Simulation summary

Q: What does r²SCAN+rVV10 give for Be/O co-substituted wurtzite Al0.75Sc0.25N (2.08% of cation sites Be, 2.08% of anion sites O) (zero pressure, one Al35Sc12BeN47O SQS)?
A: The mean wurtzite internal parameter u is 0.3905.